With MACE-MPA-0 (machine-learned potential), we obtain for K4NaAg3O4 [I-42m] (remark: doubtful: the cell and its end members may not have kept one structure) an alloy formation enthalpy from the P4/nmm parent compounds KNaO and KAgO of -1.982 meV/atom.
Calculations on potassium sodium silver oxide (K2NaAgO2) [P-4m2] with HSE06 hybrid DFT (remark: doubtful: it includes the strain energy of another functional's geometry) yield an alloy formation enthalpy from the P4/nmm parent compounds KNaO and KAgO of -4.052 meV/atom.